## Cu2P, (111) film, about 12 Å thick, with Pd for the outermost Cu
HLE17 results
E_vac − EF: 5.3 eV

## monoclinic CuFeCoGe₂ (space group P2/c)
hybrid DFT (HSE06) results
density of electronic states g(E) within roughly 0.4 eV on either side of the Fermi level: 0.289 states/eV per atom

## orthorhombic Ba₃O(110) surface (space group Cmme), 9.0 Å thick film
DFT (r2SCAN) results
calculated band gap Eg: 0.0 eV

## orthorhombic ordered Na₀.₇₅Li₀.₂₅I (space group Cmmm)
vdW-DF2 results
calculated maximum bandgap in the neighbourhood of the Fermi energy: 3.643 eV
calculated electronic gap between occupied and empty levels: 3.643 eV